Computed values

Formula & Case & Theory & Remark & Result \\
\hline
clean Ru(0001) & reaction [C4H11O3Si]H* + Hf(NMe2)4 → [C4H11O3Si]Hf(NMe2)3* + HNMe2 (Hf(NMe2)4 = tetrakis(dimethylamido)hafnium) at a full inhibitor layer of butyltrihydroxysilane (bound by Si(nBu)(OH)3 → SiC4H11O3* + ½ H2; 5.1 per nm²), 1.57 nm² cell & r2SCAN+rVV10 & not checked against measurements; a product has no bond to the surface, and might desorb & reaction energy before product desorption, relative to the separated reactants 0.31 eV \\
clean Cu(111) & reaction Cu(hfac)2 → Cu(hfac)* + hfac* (Cu(hfac)2 = bis(hexafluoroacetylacetonato)copper) at a full inhibitor layer of aniline (bound by aniline → C6H6N* + ½ H2; 5.4 per nm²), 1.48 nm² cell & rev-vdW-DF2//r2SCAN+rVV10 & not checked against measurements; a lower path may exist; an inhibitor lifts off the surface, over an unknown barrier; from a constrained structure, not a true saddle; includes a rearrangement of the surface; the inhibitors move aside, over an unknown barrier & E_TS relative to the separated reactants 5.94 eV; shift of the transition-state energy by the inhibitor, inhibited less uninhibited surface, each at its best site 7.27 eV \\